First-principles data

GAM predicts that Ga2In2BAs5 (I-4m2) (uniaxially strained by +4.5% along [110], zero transverse strain) has an energy relative to the unstrained cell of 12.47 meV/atom and a uniaxial stress, positive in tension of 3.665 GPa. vdW-DF-C09 gives LaBN2 (R-3m) (-1.5% biaxial strain in the (10-10) plane) an energy relative to the unstrained cell of 4.637 meV/atom and a mean in-plane stress, positive in tension of -2.976 GPa. LDA gives delafossite CuYO2 (R-3m) (uniaxially strained by +2% along [11-20], zero transverse strain) an energy relative to the unstrained cell of 3.603 meV/atom and a uniaxial stress, positive in tension of 3.831 GPa. CHGNet 0.3.0 (machine-learned potential) gives scheelite ZrGeO4 ((001) biaxial strain, ε = +4.5%) an energy relative to the unstrained cell of 44.95 meV/atom and a mean in-plane stress, positive in tension of 13.63 GPa. PBEsol predicts that AlAgS2 (P3m1) (+2.25% shear deformation between [0001] and [11-20]) has an energy relative to the unstrained cell of 0.679 meV/atom and a shear stress of 0.543 GPa. PBEsol predicts that CsCl2 (I4/mmm) (-0.5% [100] uniaxial strain) has an energy relative to the unstrained cell of 0.035 meV/atom and a uniaxial stress, positive in tension of -0.060 GPa. r2SCAN gives YTeH (P-6m2) (-1.2% [0001] uniaxial strain) an energy relative to the unstrained cell of 1.259 meV/atom and a uniaxial stress, positive in tension of -1.647 GPa. r²SCAN+D4 gives Ga4BAs5 (R3m) (+1% [11-20] uniaxial strain) an energy relative to the unstrained cell of 0.818 meV/atom and a uniaxial stress, positive in tension of 1.254 GPa. PBEsol predicts that ordered In0.25Al0.75P0.5As0.5 (Amm2) (+2.4% [100] uniaxial strain) has an energy relative to the unstrained cell of 4.057 meV/atom and a uniaxial stress, positive in tension of 2.369 GPa. optB86b-vdW predicts that GaAgFr2F6 (Fm-3m) ((111) biaxial strain, ε = +1.5%) has an energy relative to the unstrained cell of 1.346 meV/atom and a mean in-plane stress, positive in tension of 1.060 GPa. r2SCAN gives AgPS (Pnma) ((001) biaxial strain, ε = +1.2%) an energy relative to the unstrained cell of 1.516 meV/atom and a mean in-plane stress, positive in tension of 0.954 GPa. PBEsol gives Li2O (Fm-3m) (+2.25% shear strain between [001] and [110]) an energy relative to the unstrained cell of 0.741 meV/atom and a shear stress of 1.318 GPa. r2SCAN gives GaAgCl3Br (P1) (-2% [100] uniaxial strain) an energy relative to the unstrained cell of 0.131 meV/atom and a uniaxial stress, positive in tension of -0.078 GPa. r²SCAN+SOC gives AgLaBaS3 (Cmcm) (+1.5% [001] uniaxial strain) an energy relative to the unstrained cell of 1.317 meV/atom and a uniaxial stress, positive in tension of 1.053 GPa. PBEsol+D3 predicts that Ag2GaBO4 (I-4) (+1.5% biaxial strain in the (001) plane) has an energy relative to the unstrained cell of 1.704 meV/atom and a mean in-plane stress, positive in tension of 1.587 GPa. SevenNet-0 (machine-learned potential) gives Ga4Ta4Sc3Hf (I4mm) (-3% [100] uniaxial strain) an energy relative to the unstrained cell of -0.973 meV/atom and a uniaxial stress, positive in tension of -0.150 GPa.